Computed values

Crystal; Case; Method; Remark; E_seg relative to a substitutional site in bulk Ru (negative if bound) [eV]
hcp Ru (101̄3)[12̄10] symmetric tilt grain boundary containing Sn; Ru substitutional site, 2.3 Å off the boundary plane, 1 solute/0.67 nm²; DFT (r2SCAN); this method missed its lab check; -0.33